| Compound | Space group | Theory | Remark | Mixing enthalpy with respect to I222 KTlAu2I4 and I222 KInAu2I4 [meV/atom] |
|---|---|---|---|---|
| Au4InTlK2I8 | P222, No. 16 | PET-MAD-S 1.6 (machine-learned potential) | doubtful: the cell and its end members may not have kept one structure | -0.007 |